Calculated properties

With r2SCAN+rVV10, we obtain for the hafnium niobium telluride HfNbTe4 (No. 164) a magnetisation of 0.035 T and a spin polarisation at Fermi level of -1 %.